Calculated properties

compound & space group & system & method & net spin magnetic moment per cell [Bohr magnetons] & maximum local spin moment [Bohr magnetons] \\
\hline
RbAgO2 & Pmmm & N_O defect, sublattice concentration 1/16 & r²SCAN+D4 & 1 & 0.808 \\